DFT results

Compound	System	Method	Remark	Smallest eigenvalue of the static dielectric tensor	Intermediate principal static relative permittivity	Static dielectric constant εs (largest principal component)
perovskite SrTiO3:Al,Nb (1 Al_Ti + 1 Nb_Ti per 8 f.u.)	0 K clamped monodomain response, lowest-energy atomic arrangement found, zero-stress geometry in Pm, axes apc ≤ bpc ≤ cpc	DFT (PBEsol)	the same calculation in r2SCAN+rVV10 missed its lab check; a very soft mode makes the permittivity uncertain along one axis; functionals disagree over twofold along one direction; the cell is polar, so this may be a frozen ferroelectric's response; omits the quantum motion that keeps real SrTiO3 non-polar	103	118	479
rutile TiO2 with 2 In for Ti and 1 W for Ti in 8 formula units	lowest arrangement found, stress-free, space group Imm2, the ideal rutile cell's axes a ≤ b, single domain at 0 K and fixed strain	DFT-LDA	the same calculation in r2SCAN+rVV10 missed its lab check; the cell is polar, so this may be a frozen ferroelectric's response; undoped rutile TiO2 comes out much too soft	25.3	66.9	176
(Al, H) co-doped rutile TiO2 (1 Ti-site Al and 1 interstitial H in 8 f.u.)	fully strained single-domain (101) epilayer on MoO2, lowest-energy configuration sampled, SG P1, axes as in ideal rutile, at 0 K and constant strain	DFT-LDA	the same calculation in r2SCAN+rVV10 missed its lab check; for one orientation of the dopants; the cell is polar, so this may be a frozen ferroelectric's response; undoped rutile TiO2 comes out much too soft	41.3	62.0	127
B1 MgO with 2 substitutional Be on the Mg sublattice per 16-formula-unit supercell	one quasi-random cell, (111) film at +1% biaxial strain, space group P1, pseudocubic axes a ≤ b ≤ c, single domain at 0 K and fixed strain	DFT-LDA	the same calculation in r2SCAN+rVV10 missed its lab check; r2SCAN+rVV10 misses the rise in permittivity seen in real (Be,Mg)O films	9.44	10.1	10.6